Within PBEsol ΔSCF on r2SCAN+rVV10 geometries, a C atom (in C9H24HfN3; bonded to 2 H, N and C; one of 3 alike) of the adsorbed product of the step O-H* + Hf(NEtMe)4 → O-Hf(NEtMe)3* + HNEtMe on hydroxylated m-HfO2(-111) with terminal and bridging OH coverages of 2.3 and 2.3 nm⁻² (areal coverage of 0.76 per square nanometer) (remark: not checked against measurements; the product may have lower forms) is found to have an E_B(C 1s) − E_B(C 1s of C bonded to 2 H, N and C in gas-phase Hf(NEtMe)4) of -0.51 eV. Within DFT (PBEsol), FeSi-type PtGa (crystal structure from r2SCAN) is found to have a ballistic conductance per unit area across the (001) plane of 0.287 ×10¹⁵ S/m², a ballistic conductance per unit area across the (110) plane of 0.285 ×10¹⁵ S/m² and a ballistic conductance per unit area across the (111) plane of 0.291 ×10¹⁵ S/m². the gas-phase reaction TiCp2F2 → TiCp2F + F was studied in CCSD(T)//PBE0-D3(BJ), where its reaction enthalpy for bond cleavage at 298 K equals 464.2 kJ/mol. SiMe3(NMe2) adsorbed on bare MgO(100) (molecular adsorbate, areal density 0.71 nm⁻²) was studied in ωB97M-V//r2SCAN+rVV10 (remark: not checked against measurements), where its adsorption energy, defined as E(adsorbate/surface) − E(surface) − E(free adsorbate) equals -0.94 eV. Within r2SCAN+rVV10 on rev-vdW-DF2 geometries, an ordered monolayer of the sulfonic acid C6H6O3S (R-SO3H → RSO3* + H*, R = phenyl, H* on a surface anion) on adsorbate-free anatase TiO2(101) (coverage 2.58 molecules nm⁻², 1 per surface cell) (remark: this kind of calculation missed its lab check; such changes were mostly too negative) is found to have a work function change upon coating (vacuum level shift, no band bending) of -1.48 eV. Within LAK on r2SCAN geometries, an O atom (bonded to 1 In, 1 Ga and 2 Zn; 3.86 Å from the defect) at an O vacancy holding two H (charge +2; as one H on metal and a hydroxyl; the missing O was bonded to 1 In and 3 Zn; nearest metals Zn at 2.0 Å, Zn at 2.0 Å, In at 2.1 Å, Zn at 2.4 Å and Zn at 3.6 Å) in amorphous In-Ga-Zn oxide (In:Ga:Zn = 1:1:2) (remark: such values missed their lab check; a learned potential made the glass) is found to have a C_Q(¹⁷O) of -2.46 MHz. A Cu_Al center in alpha-Al2O3 (charge -1, spin 1/2, about C1 symmetry, nucleus: Cu with 6 O at 1.92 to 2.16 Å, part of the defect and with the most spin) was studied in HSE06 hybrid DFT (remark: transition-metal guests' couplings missed their lab check; much of the isotropic part may be the PAW potential's error; the orbital term is left out, and may be large), where its smallest-magnitude principal value of the ⁶³Cu hyperfine tensor equals 365 MHz, its ⁶³Cu principal hyperfine coupling constant (intermediate in magnitude) equals -489 MHz, its ⁶³Cu principal hyperfine coupling constant (largest in magnitude) equals -601 MHz and its ⁶³Cu Fermi contact term due to core polarisation equals -243 MHz. Within r2SCAN meta-GGA, an O atom (bonded to 1 In, 1 Ga and 1 Zn; 3.03 Å from the defect) at interstitial H (charge -1; as H on metal; nearest metals Zn at 1.8 Å, In at 1.9 Å, In at 2.8 Å, Ga at 2.8 Å and In at 3.1 Å) in low-density amorphous InGaZnO4 (5.24 g/cm³) (remark: such values missed their lab check; a learned potential made the glass; usually not the lowest form at this charge) is found to have a C_Q(¹⁷O) of 4.34 MHz and a η (EFG) of 0.33. Within transition-state theory on rev-vdW-DF2//r2SCAN+rVV10, the reaction O-H* + BCl3 → O-BCl2* + HCl (first ligand exchange) on OH-terminated α-cristobalite SiO2(101), 4.9 single SiOH/nm² (cell cross-section 1.63 nm² parallel to the surface) (remark: r2SCAN+rVV10 missed its lab check on barriers; a lower path may exist; other bonds change too) is found to have a log10 of the gas-surface reaction rate in s⁻¹ per free site at a reactant gas pressure of 1 Torr and 100 °C of 2.6, a log10 of the gas-surface reaction rate in s⁻¹ per free site at a reactant gas pressure of 1 Torr and 200 °C of 2.1, a log10 of the gas-surface reaction rate in s⁻¹ per free site at a reactant gas pressure of 1 Torr and 300 °C of 1.8 and a log10 of the gas-surface reaction rate in s⁻¹ per free site at a reactant gas pressure of 1 Torr and 400 °C of 1.6. Within ωB97M-V/SMD//B3LYP-D4, the transition state in the aqueous cleavage of the Si-H bond of Si(SiH3)3-H (a cluster model of silicon) by acid hydrolysis with H3O⁺ (3 further explicit waters, etchant at 1 mol/L, direct path with no adduct; at this point: Si-O forms, Si-H breaks and 3 H transfers) is found to have a Wiberg bond order between the central Si and the leaving H of 0.35, an IAO net charge q(Si) of the central atom of 0.24 e, an IAO atomic charge on the departing H atom of -0.21 e and a Si-O WBO (bond being formed) of 0.34. Within optB88-vdW//r2SCAN+rVV10, tetrakis(ethylmethylamido)hafnium adsorbed on a full inhibitor layer of acetylacetone (enol) (bound by Hacac + NH2* → C5H7O2* + NH3; 3.4 per nm²), less one molecule per cell, on a-Si3N4 slab terminated by NH2 (4.3 nm⁻²) and NH (4.3 nm⁻²) (cell footprint 1.16 nm²) (remark: not checked against measurements; crowded by its periodic images; one patch of a glass that a learned potential made; the slab has a lower form) is found to have an E_ads of the molecule (negative = bound) of -1.42 eV. An O atom (bonded to 2 In and 2 Zn; 2.44 Å from the defect) at interstitial H (charge -1; as H on metal; nearest metals Zn at 1.5 Å, In at 2.2 Å, Zn at 2.5 Å, In at 2.6 Å and Zn at 2.8 Å) in amorphous In-Zn oxide (In:Zn = 1:2) was studied in HSE06 on r2SCAN geometries (remark: such values missed their lab check; a learned potential made the glass; usually not the lowest form at this charge; includes a lasting rearrangement of the glass), where its C_Q(¹⁷O) equals -2.67 MHz.